First-principles data

According to r2SCAN, Ba3In2Al2 (space group C2/m, monoclinic) has an interband ε2 (3 eV) of 8.8 and an interband ε2 (5 eV) of 4.7. According to r2SCAN, ScAuAl (space group P-62m, hexagonal) has an interband ε2 (0.5 eV) of 14, an interband ε2 (0.75 eV) of 21, an interband ε2 (1 eV) of 31, an interband ε2 (1.25 eV) of 42, an interband ε2 (1.5 eV) of 29 and an interband ε2 (2 eV) of 19. At the r2SCAN level, Cu3GeS4 (space group I-42m, tetragonal) shows an interband ε2 (3 eV) of 2.5 and an interband ε2 (5 eV) of 7.2. According to r2SCAN+rVV10, SrCaIrGa (space group R3m, rhombohedral) has an interband ε2 (0.5 eV) of 99, an interband ε2 (0.75 eV) of 40, an interband ε2 (1 eV) of 15, an interband ε2 (1.25 eV) of 8.0, an interband ε2 (1.5 eV) of 5.7 and an interband ε2 (2 eV) of 11.